Nb in Im-3m | vdW-DF-cx | density of states within about 0.2 eV of the Fermi level 1.483 states/eV per atom | mean Fermi velocity 5.712 10⁵ m/s
P2Se5 in #43 | HSE | theoretical band gap 1.27 eV